First-principles data

GGA-PBEsol predicts that Ba2CaPbGe4O12 in I4/mmm has an E_mix (ref. BaCaGe2O6 and BaPbGe2O6, both P4/mmm) of 2.502 meV atom⁻¹.